First-principles data

amorphous Ga2O3, O atom (bonded to 3 Ga; 3.00 Å from the defect) at interstitial H (charge -1; as H on metal; nearest metals Ga at 1.5 Å, Ga at 2.5 Å, Ga at 2.8 Å, Ga at 3.2 Å and Ga at 3.4 Å) / r2SCAN meta-GGA (remark: not checked against measurements; a learned potential made the glass; usually not the lowest form at this charge; without the cell's charged background, about 0.2 eV higher per unit of positive charge; with the core hole its sign may differ) / O 1s BE shift (initial state only) vs. mean O BE of the defect-free film -0.48 eV / O 1s binding energy shift in the initial-state approximation, relative to the same atom without the defect -0.64 eV